DFT results

DFT-LDA gives tetragonal Pt3Al [I4/mcm] a density of states within about 0.4 eV of the Fermi level of 0.499 states/eV per atom.
GGA-PBEsol predicts that Nb at the Sc position (Nb_Sc) (next to 6 Ag, 2 Bi and 6 Sc) in monoclinic Sc6Ag5Bi [C2/m] (1 of 12 replaced) has a density of states within about 0.4 eV of the Fermi level of 0.941 states/eV per atom.
GGA-PBEsol gives a neutral Cl vacancy (V_Cl) in tetragonal Sr2CoO2Cl2 [I4/mmm] (periodic cell with 35 atoms) a density of states within about 0.4 eV of the Fermi level of 0.409 states/eV per atom, a spin polarisation near the Fermi level of -77.05 %, a net spin moment of the cell of 10.21 μB and a largest spin moment on one atom of 1.930 μB.
BEEF-vdW gives monoclinic HfNbCoSi2 [C2/m] a density of states within about 0.4 eV of the Fermi level of 0.614 states/eV per atom.
r²SCAN gives a neutral Pd vacancy (V_Pd) (next to 12 Pd) in rhombohedral MoPd4 [R-3m] (periodic cell with 35 atoms) a density of states within about 0.4 eV of the Fermi level of 1.094 states/eV per atom.
HISS predicts that F at the C position (F_C) (next to 6 Zr) in triclinic Zr5TiC6 [P-1] (1 of 18 replaced) has a density of states within about 0.4 eV of the Fermi level of 0.125 states/eV per atom.
BLYP gives A15 Nb3In a density of states within about 0.4 eV of the Fermi level of 1.340 states/eV per atom.
HSE gives a neutral Cd antisite on the P site (Cd_P) in tetragonal Pt5CdP [P4/mmm] (periodic cell with 28 atoms) a density of states within about 0.4 eV of the Fermi level of 0.457 states/eV per atom.
HSE12s gives a neutral Cu antisite on the Zr site (Cu_Zr) in tetragonal ZrTiCu2Si4 [P4mm] (periodic cell with 32 atoms) a density of states within about 0.4 eV of the Fermi level of 0.285 states/eV per atom.
HSE predicts that a neutral Ag antisite on the Ni site (Ag_Ni) in orthorhombic Ni2AgZnF8 [Cmmm] (periodic cell with 24 atoms) (remark: not the ground state) has a density of states within about 0.4 eV of the Fermi level of 0.001 states/eV per atom, a net spin moment of the cell of 5 μB and a largest spin moment on one atom of 1.779 μB.
optPBE-vdW gives CrZn6 [I4/mmm] a density of states within about 0.4 eV of the Fermi level of 0.455 states/eV per atom and a largest spin moment on one atom of 1.664 μB.
BEEF-vdW predicts that orthorhombic La2Ni3IrGe4 [Cmm2] has a density of states within about 0.4 eV of the Fermi level of 0.689 states/eV per atom.